Simulation summary

Formula & Symmetry & System & Functional & Mean outward shift of the defect site's first shell of neighbours [Å] & Largest shift of a host atom [Å] \\
\hline
La$_{2}$Pt$_{4}$AuSn$_{3}$ & P-4m2 & V$_{Sn}$ (q = 0) (5-fold site), 30-atom cell & GGA-PBEsol & -0.239 & 0.395 \\
SOD-ZnO & - & V$_{O}$ (q = 0), 24-atom cell & r²SCAN & -0.189 & 0.196 \\
LaBrI$_{2}$ & P2$_{1}$/m & V$_{I}$ (q = 0) (site 2 of 2), 32-atom cell & r²SCAN & -0.053 & 0.232 \\
Pb$_{3}$Bi$_{2}$S$_{6}$ & P-1 & V$_{S}$ (q = 0) (site 7 of 7), 44-atom cell & r²SCAN & -0.185 & 0.404 \\